When O adatom on the Ir(111) surface with an initial CH2CHCH2 areal density of 1.9 nm⁻² (1.03 nm² cell) is calculated with rev-vdW-DF2, the shortest O–Ir bond length between adsorbate and surface is 2.05 Å.